Calculations on a nanosheet of AgHS (Aem2, #39) (4-layer stack) with r²SCAN+D3(BJ) yield a calculated minimum vertical band gap of 2.289 eV.